Simulation summary

## Hf0.25Zr0.75O2, tetragonal, S.G. P42/nmc, 6.25% of cation sites occupied by Ce, zero pressure, one Zr23Hf7Ce2O64 SQS
r²SCAN+rVV10 results
mean Born effective charge of Ce: 5.39 e
mean Born effective charge of Zr: 5.46 e
mean Born effective charge of Hf: 5.37 e
mean Born effective charge of O: -2.72 e

## a-InGaZnO4 model prepared by cooling at 3 K/ps, O atom (bonded to 2 In and 1 Ga; 3.75 Å from the defect) at an O vacancy (charge 0; the missing O was bonded to 1 In, 1 Ga and 2 Zn; nearest metals Ga at 1.7 Å, Zn at 1.7 Å, In at 2.6 Å, Zn at 2.8 Å and Ga at 3.7 Å)
r2SCAN results
remark: not checked against measurements; a learned potential made the glass; with the core hole its sign may differ
initial-state O 1s binding-energy shift (relative to its element's mean in the defect-free film): 0.18 eV
initial-state O 1s binding-energy shift (relative to the same atom without the defect): 0.27 eV